DFT results

According to ωB97M-V//ωB97X-D3(BJ), gaseous NbBr (name: niobium monobromide) (remark: not checked against measurements; a ground state's spin is unsure) has an adiabatic electron affinity of 1.12 eV and a first VDE of the corresponding monoanion of 1.22 eV.
At the ωB97M-V//ωB97X-D3(BJ) level, gaseous ZnCl(OMe2) (name: chloro(dimethyl ether)zinc) (remark: not checked against measurements) shows an adiabatic electron affinity (anion is a weakly bound complex of fragments) of 1.95 eV.
According to B2GP-PLYP-D3(BJ)//ωB97X-D3(BJ), gaseous Fe(CO)3(OH2) (name: aquatricarbonyliron) (remark: not checked against measurements; the double hybrid and the other functionals disagree; spin-contaminated; a ground state's spin is unsure; an electronic state is unsure) has an adiabatic electron affinity (anion is a weakly bound complex of fragments) of 0.03 eV.
At the PBE0-D3(BJ)//ωB97X-D3(BJ) level, gaseous ZrEtCl2 (name: dichloro(ethyl)zirconium) (remark: not checked against measurements; a ground state's spin is unsure) shows an adiabatic electron affinity (rearranged anion) of 0.88 eV and a VDE of the rearranged anion of 1.05 eV.